Calculations on PtPdNb6 in Pm-3 with SCAN (remark: doubtful: it includes the strain energy of another functional's geometry) yield an energy of mixing ΔE_mix (reference states: Nb3Pt and Nb3Pd, both in space group Pm-3n) of -1.550 meV atom⁻¹.